{"formula": "Au2Cu3In", "sg": "P-62m", "xc": "PBEsol", "bulk modulus [GPa]": 142}
{"formula": "TaNb4N5", "sg": "Amm2", "xc": "PBEsol", "bulk modulus [GPa]": 343}